First-principles data

amorphous InZnO_x (In/Zn = 5/1), In atom (neighbours O at 2.14, 2.17, 2.30 and 2.33 Å; nearest metal Zn at 2.86 Å; 2.98 Å from the defect) with the most spin in its sphere at an O vacancy (charge +1; the missing O was bonded to 3 In; nearest metals In at 2.3 Å, In at 2.4 Å, In at 2.8 Å, In at 3.0 Å and In at 3.2 Å) | r2SCAN (remark: not checked against measurements; a learned potential made the glass; it may ionize in a larger cell; this method's Ga and In couplings were 30 to 70% too small in two measured radicals; the isotropic part lacks core polarization; this form is never the stable one in HSE06) | ¹¹⁵In isotropic hyperfine coupling constant: 4020 MHz | ¹¹⁵In A-tensor principal value (smallest by absolute value): 3960 MHz | ¹¹⁵In hyperfine interaction along the principal axis of second-strongest coupling: 3962 MHz | A_max(¹¹⁵In) (hyperfine principal value of largest magnitude): 4137 MHz
amorphous In-Ga-Zn oxide (In:Ga:Zn = 1:1:2), In atom (neighbours O at 2.12, 2.12, 2.34 and 2.35 Å; H at 2.42 Å; nearest metal Zn at 2.84 Å; 1.94 Å from the defect) with the most spin in its sphere at an O vacancy holding one H (charge 0; as H on metal; the missing O was bonded to 1 In and 3 Zn; nearest metals Zn at 1.7 Å, In at 1.9 Å, Zn at 2.1 Å, Zn at 2.6 Å and Zn at 3.5 Å) | r2SCAN (remark: not checked against measurements; a learned potential made the glass; it may ionize in a larger cell; this method's Ga and In couplings were 30 to 70% too small in two measured radicals; the isotropic part lacks core polarization; this form is never the stable one in HSE06) | ¹¹⁵In isotropic hyperfine coupling constant: 5757 MHz | ¹¹⁵In A-tensor principal value (smallest by absolute value): 5690 MHz | ¹¹⁵In hyperfine interaction along the principal axis of second-strongest coupling: 5693 MHz | A_max(¹¹⁵In) (hyperfine principal value of largest magnitude): 5889 MHz